First-principles data

PbZrO3 (Amm2), +1.6% (010) biaxial strain by HSE06@PBE → calculated band gap 3.74 eV
LiBiO3 (R-3c) by PBE0@PBE → calculated smallest direct gap 2.420 eV [experimental value: LiBiO3 (Pccn): optical gap = 1.63 eV (diffuse reflectance)]
LuNaSSe (I41md), +1.5% uniaxial strain along [110] by PBEsol → calculated smallest direct gap 1.861 eV
ordered Ge0.3125Si0.6875 (Pm), -1% (001) biaxial strain by PBE+rVV10L → hole mass (harmonic mean over directions) 0.175 m_e